Relaxed structures from a DFT study of one Sr atom on free-standing monolayer 1T-HfS2 with one S vacancy in the upper face

They can include metastable forms and reference structures, such as a clean host or a free molecule. Learned potentials proposed many of the starting structures, and made any amorphous part.

A slab (Hf16S31Sr), relaxed in r2SCAN+rVV10:
48
Lattice="14.5334 0 0 -7.2667 12.5863 0 0 0 17" pbc="T T F"
S 0.041 2.167 6.428
S 5.382 11.516 6.379
S -5.382 11.564 6.427
S 10.75 2.199 6.533
S 7.265 8.234 6.528
S 3.742 2.176 6.607
S -1.859 5.256 6.65
S 3.649 8.361 6.625
S 1.782 11.593 6.628
S 7.248 2.15 6.729
S 5.473 5.225 6.726
S 1.87 5.262 6.668
S -3.659 8.375 6.651
S -0.001 8.409 6.656
S -1.789 11.6 6.671
S 9.061 5.248 6.76
Hf 12.655 1.125 7.585
Hf 7.288 10.421 7.578
Hf 1.907 1.118 7.776
Hf 0.005 4.246 8.017
Hf -3.602 10.494 8.019
Hf 3.599 10.486 7.954
Hf 9.048 1.087 8.116
Hf 10.889 4.22 8.148
Hf 5.45 7.317 8.111
Hf 9.085 7.345 8.147
Hf -1.812 7.362 8.089
Hf 1.816 7.36 8.091
Hf 0.001 10.506 8.095
Hf 5.48 1.069 8.173
Hf 3.65 4.237 8.17
Hf 7.264 4.211 8.256
S 3.468 0.024 9.446
S 11.106 0.036 9.396
S 1.74 3.018 9.444
S 12.8 2.954 9.376
S 5.57 9.619 9.391
S 8.941 9.636 9.376
S 0.001 6.271 9.526
S -1.851 9.477 9.528
S 1.874 9.489 9.494
S 5.422 3.149 9.634
S 9.131 3.133 9.628
S -3.624 6.316 9.585
S 3.623 6.337 9.588
S 7.263 6.368 9.625
S 0.017 12.582 9.592
Sr 6.43 12.106 10.621

A slab (Hf16S31Sr), relaxed in r2SCAN+rVV10:
48
Lattice="14.5334 0 0 -7.2667 12.5863 0 0 0 17" pbc="T T F"
S 3.771 2.189 6.136
S 10.764 2.176 6.109
S 7.256 8.227 6.136
S -1.811 5.258 6.25
S 1.808 11.526 6.25
S -0.012 2.039 6.3
S 7.245 2.133 6.252
S 9.042 5.245 6.252
S 1.849 5.272 6.268
S 5.435 5.252 6.281
S 3.625 8.349 6.268
S -3.633 8.376 6.282
S 0.007 8.387 6.287
S -1.803 11.544 6.282
S -5.517 11.576 6.295
S 5.494 11.577 6.3
Hf 2.081 1.197 7.449
Hf 12.469 1.192 7.409
Hf 7.271 10.186 7.449
Hf 8.984 1.031 7.648
Hf 10.865 4.291 7.648
Hf 5.524 1.055 7.742
Hf 7.214 4.226 7.726
Hf 0.049 4.259 7.663
Hf -1.81 7.349 7.719
Hf 1.802 7.35 7.739
Hf 9.115 7.276 7.742
Hf 3.602 10.414 7.664
Hf -3.622 10.482 7.699
Hf -0.003 10.479 7.719
Hf 3.663 4.255 7.772
Hf 5.413 7.287 7.772
S 3.561 0.043 9.086
S 10.968 0 9.11
S -1.783 3.087 9.11
S 1.796 3.062 9.082
S 5.513 9.5 9.082
S 9.01 9.481 9.086
S 7.291 0.008 9.216
S 5.456 3.147 9.197
S 9.058 3.161 9.178
S -0.011 6.264 9.183
S 7.269 6.288 9.197
S 10.905 6.268 9.216
S -1.84 9.454 9.171
S 1.836 9.464 9.183
S 3.63 6.295 9.25
Sr 10.89 2.103 10.891

A slab (Hf16S31Sr), relaxed in r2SCAN+rVV10:
48
Lattice="14.5334 0 0 -7.2667 12.5863 0 0 0 17" pbc="T T F"
Sr 7.27 10.47 6.085
S -0.001 2.046 7.919
S 3.694 2.124 7.874
S 10.841 2.122 7.868
S -1.841 5.242 7.915
S 1.841 5.244 7.932
S 0.003 8.391 7.911
S 7.266 2.117 7.983
S 5.465 5.27 7.993
S 9.061 5.267 8.004
S -3.67 8.391 7.951
S 3.668 8.39 7.96
S 7.262 8.414 7.974
S -5.49 11.515 7.958
S -1.822 11.548 7.961
S 1.824 11.543 7.951
S 5.479 11.509 7.965
Hf 12.575 1.151 9.246
Hf 1.954 1.159 9.251
Hf 0.001 4.212 9.335
Hf 5.477 1.056 9.428
Hf 9.047 1.053 9.43
Hf 3.651 4.232 9.425
Hf 10.882 4.232 9.418
Hf -1.808 7.333 9.358
Hf 1.806 7.332 9.364
Hf -3.573 10.465 9.42
Hf -0.001 10.486 9.366
Hf 3.576 10.468 9.435
Hf 7.261 4.213 9.465
Hf 5.392 7.303 9.498
Hf 9.135 7.306 9.487
Hf 7.256 10.369 9.541
S 3.55 0.013 10.8
S 10.985 0.018 10.805
S 1.78 3.096 10.788
S 12.742 3.099 10.769
S -0.003 6.267 10.802
S -1.805 9.424 10.837
S 1.794 9.421 10.823
S 5.433 3.142 10.861
S 9.1 3.143 10.867
S -3.594 6.293 10.898
S 3.586 6.293 10.907
S 7.269 6.31 10.898
S -5.431 9.48 10.885
S 5.428 9.489 10.915
S -0.002 12.567 10.871

A slab (Hf16S31Sr), relaxed in r2SCAN+rVV10:
48
Lattice="14.5334 0 0 -7.2667 12.5863 0 0 0 17" pbc="T T F"
Sr -3.597 12.499 6.124
S 7.28 8.245 7.747
S 3.764 2.167 7.766
S 10.752 2.177 7.755
S 7.251 2.097 7.918
S -1.822 5.246 7.897
S 1.82 5.236 7.882
S 5.459 5.225 7.868
S 9.071 5.235 7.892
S -3.631 8.412 7.921
S 0.002 8.404 7.905
S 3.628 8.372 7.881
S -1.785 11.517 7.92
S 1.793 11.535 7.893
S -5.48 11.581 7.925
S 5.538 11.575 7.932
S 0.036 2.01 7.979
Hf 12.445 1.213 9.08
Hf 7.225 10.164 9.121
Hf 2.065 1.266 9.239
Hf 0.008 4.214 9.349
Hf 5.394 7.248 9.347
Hf -1.797 7.33 9.334
Hf 1.823 7.317 9.331
Hf 3.627 10.47 9.3
Hf 9 1.038 9.387
Hf 5.523 1.081 9.442
Hf 7.249 4.199 9.383
Hf 3.653 4.269 9.383
Hf 10.859 4.27 9.378
Hf 9.102 7.277 9.353
Hf -3.634 10.439 9.439
Hf 0.069 10.447 9.406
S 10.97 0.04 10.691
S 12.699 3.064 10.718
S 5.5 9.457 10.718
S 8.99 9.484 10.75
S 3.585 0.035 10.763
S 1.81 3.137 10.804
S 9.08 3.147 10.807
S 5.451 3.167 10.833
S -3.632 6.315 10.836
S 0.002 6.289 10.784
S 7.259 6.305 10.785
S -1.816 9.448 10.824
S 1.873 9.437 10.804
S 3.623 6.318 10.852
S 0 12.576 10.876

A slab (Hf16S31Sr), relaxed in r2SCAN+rVV10:
48
Lattice="14.5334 0 0 -7.2667 12.5863 0 0 0 17" pbc="T T F"
Sr -0.002 0.001 6.122
S 3.757 2.172 7.789
S 10.772 2.171 7.79
S 7.265 8.246 7.789
S 7.264 2.12 7.936
S -1.822 5.243 7.914
S 1.818 5.243 7.913
S 5.466 5.235 7.936
S 9.063 5.235 7.936
S -3.639 8.39 7.913
S -0.002 8.392 7.902
S 3.635 8.39 7.913
S -1.819 11.543 7.913
S 1.815 11.543 7.914
S -0.002 2.058 7.952
S -5.487 11.559 7.952
S 5.483 11.559 7.951
Hf 2.119 1.226 9.188
Hf 12.41 1.225 9.189
Hf 7.265 10.138 9.187
Hf -1.819 7.343 9.34
Hf 1.815 7.343 9.34
Hf -0.002 10.491 9.34
Hf 5.534 1.044 9.404
Hf 8.995 1.044 9.404
Hf 7.265 4.197 9.441
Hf -0.002 4.292 9.396
Hf 3.669 4.274 9.403
Hf 10.861 4.274 9.404
Hf 5.399 7.273 9.403
Hf 9.13 7.272 9.403
Hf -3.553 10.442 9.396
Hf 3.548 10.442 9.396
S 3.568 0.02 10.758
S 10.96 0.02 10.759
S 1.8 3.084 10.758
S 5.438 3.142 10.84
S 9.091 3.142 10.841
S 12.73 3.084 10.758
S -0.002 6.309 10.825
S 7.264 6.306 10.84
S -1.806 9.434 10.825
S 1.802 9.433 10.825
S 5.496 9.487 10.757
S 9.033 9.486 10.758
S -3.614 6.307 10.878
S 3.61 6.307 10.877
S -0.002 12.562 10.878

A slab (Hf16S31Sr), relaxed in r2SCAN+rVV10:
48
Lattice="14.5334 0 0 -7.2667 12.5863 0 0 0 17" pbc="T T F"
S 3.919 2.235 6.56
S 7.29 8.075 6.559
S -5.459 11.543 6.604
S 5.505 5.213 6.847
S -3.581 8.312 6.791
S -1.722 11.532 6.791
S -0.024 2.086 6.935
S 7.351 2.094 6.918
S -1.822 5.21 6.93
S 1.832 5.239 6.879
S 9.128 5.173 6.918
S 0.03 8.373 6.867
S 3.645 8.38 6.878
S 1.844 11.559 6.929
S 5.448 11.564 6.935
Hf 2.121 1.206 7.69
Hf 7.283 10.147 7.689
S 11.194 1.928 7.907
Hf -3.592 10.464 8.109
Hf 5.531 1.032 8.261
Hf 0.05 4.164 8.329
Hf 3.704 4.224 8.285
Hf -1.762 7.319 8.308
Hf 1.838 7.331 8.292
Hf 5.461 7.267 8.285
Hf 9.138 7.28 8.262
Hf 0.047 10.453 8.308
Hf 3.686 10.461 8.329
Hf 7.305 4.173 8.363
Hf 8.975 0.95 8.471
Hf 10.932 4.34 8.471
Sr 13.539 0.574 9.23
S 3.484 0.025 9.454
S 8.987 9.557 9.454
S 1.892 2.922 9.569
S 5.682 9.487 9.569
S 5.424 3.097 9.739
S 7.296 6.34 9.739
S -1.879 9.476 9.671
S 0.057 6.313 9.762
S 3.692 6.26 9.758
S 1.829 9.381 9.762
S -3.624 6.428 9.853
S -0.112 12.511 9.853
S 8.941 3.229 9.964
S -1.612 3.439 10.192
S 3.483 12.263 10.192
Hf 10.945 2.071 10.441

A slab (Hf16S31Sr), relaxed in r2SCAN+rVV10:
48
Lattice="14.5334 0 0 -7.2667 12.5863 0 0 0 17" pbc="T T F"
S 7.224 2.185 6.149
S -3.7 8.454 6.125
S 3.564 2.166 6.188
S 5.39 5.306 6.218
S 9.051 5.256 6.199
S -0.059 8.459 6.192
S 3.595 8.465 6.165
S 7.219 8.46 6.171
S -1.855 11.611 6.171
S 1.765 11.614 6.218
S -5.498 11.66 6.239
S 10.883 2.128 6.28
S -1.803 5.269 6.314
S 1.676 5.282 6.285
S 5.382 11.705 6.253
Hf 5.462 1.133 7.621
Hf 3.595 4.258 7.649
Hf 9.025 7.323 7.592
Hf -1.926 7.471 7.614
Hf 1.803 7.478 7.622
Hf -3.624 10.507 7.562
Hf 3.528 10.504 7.649
Hf 7.167 10.528 7.556
Hf -0.063 10.571 7.621
Hf 8.911 1.113 7.656
Hf 7.189 4.238 7.669
Hf 10.825 4.254 7.701
Hf 5.39 7.382 7.666
Hf 2.077 1.009 7.759
Hf 12.354 0.99 7.879
Hf -0.049 4.576 7.926
S 1.704 3.134 9.022
S 7.197 0.046 9.141
S -0.034 0.112 9.075
S -1.799 3.153 9.069
S 5.388 3.204 9.119
S 9.005 3.206 9.119
S 3.576 6.361 9.106
S 7.223 6.362 9.093
S 10.827 6.377 9.111
S -1.881 9.515 9.082
S 1.745 9.508 9.108
S 5.414 9.512 9.076
S 9.023 9.467 9.075
S -0.062 6.524 9.249
S -3.566 12.567 9.236
S 3.455 12.564 9.254
Sr -5.569 11.527 10.875

A slab (Hf16S31Sr), relaxed in r2SCAN+rVV10:
48
Lattice="14.5334 0 0 -7.2667 12.5863 0 0 0 17" pbc="T T F"
S -0.021 2.16 6.379
S -5.444 11.457 6.428
S 5.404 11.457 6.43
S 3.762 2.168 6.529
S 10.731 2.17 6.529
S -1.887 5.239 6.628
S 1.847 5.239 6.628
S 7.247 8.252 6.608
S 5.472 5.227 6.727
S 9.022 5.228 6.731
S -3.679 8.328 6.672
S 3.638 8.329 6.672
S -0.021 8.375 6.657
S -1.82 11.558 6.653
S 1.781 11.559 6.65
S 7.247 2.107 6.759
Hf 1.879 1.056 7.582
Hf 12.612 1.056 7.581
Hf 7.244 10.37 7.779
Hf -0.022 4.22 7.953
Hf -3.631 10.453 8.02
Hf 3.586 10.452 8.021
Hf 5.443 1.039 8.145
Hf 9.051 1.037 8.148
Hf 3.648 4.201 8.112
Hf 10.842 4.201 8.113
Hf -1.838 7.328 8.097
Hf 1.794 7.328 8.095
Hf -0.021 10.469 8.093
Hf 5.416 7.3 8.173
Hf 9.074 7.303 8.174
Hf 7.246 4.182 8.256
S 3.386 0.019 9.377
S 11.102 0.019 9.378
S 1.711 2.945 9.393
S 12.78 2.943 9.392
S 5.517 9.564 9.449
S 8.973 9.563 9.448
S -0.023 6.211 9.495
S -1.875 9.445 9.53
S 1.829 9.443 9.528
S 5.376 3.106 9.623
S 9.112 3.107 9.627
S 3.583 6.273 9.591
S 7.244 6.309 9.635
S 10.903 6.272 9.594
S -0.023 12.561 9.588
Sr -0.019 0.955 10.621

A slab (Hf16S31Sr), relaxed in r2SCAN+rVV10:
48
Lattice="14.5334 0 0 -7.2667 12.5863 0 0 0 17" pbc="T T F"
Sr 12.755 1.028 6.092
S 3.785 2.164 7.787
S 7.284 8.226 7.787
S 7.326 2.088 7.935
S 10.874 2.113 7.881
S -1.792 5.198 7.944
S 1.835 5.217 7.941
S 5.491 5.22 7.94
S 9.122 5.197 7.935
S -3.606 8.352 7.886
S 0.031 8.373 7.902
S 3.666 8.388 7.94
S -1.769 11.533 7.886
S 1.869 11.539 7.943
S -0.033 2.017 8.041
S -5.511 11.573 7.951
S 5.504 11.607 8.04
Hf 2.138 1.164 9.152
Hf 7.327 10.152 9.152
Hf -1.788 7.336 9.344
Hf -3.575 10.455 9.306
Hf 0.019 10.467 9.344
Hf 5.576 1.025 9.389
Hf 0.037 4.245 9.437
Hf 3.7 4.236 9.404
Hf 7.314 4.168 9.421
Hf 9.167 7.245 9.389
Hf 1.842 7.328 9.354
Hf 5.448 7.264 9.404
Hf 3.608 10.432 9.436
Hf 9.036 1.012 9.46
Hf 12.461 1.196 9.492
Hf 10.907 4.255 9.461
S 3.617 0.003 10.733
S 9.072 9.453 10.733
S 1.852 3.033 10.765
S 5.479 3.116 10.828
S 0.023 6.304 10.835
S 7.307 6.283 10.828
S -1.815 9.439 10.78
S 1.819 9.414 10.835
S 5.566 9.466 10.764
S 9.109 3.131 10.861
S -1.766 3.152 10.908
S -3.579 6.311 10.889
S 3.65 6.284 10.866
S 0.012 12.53 10.889
S 3.653 12.539 10.907
